Simulation summary

Formula; Symmetry; Theory; Energy of formation [eV per atom]
ordered ScOCl0.5Br0.5; Pmm2; r2SCAN+D3(BJ); -3.25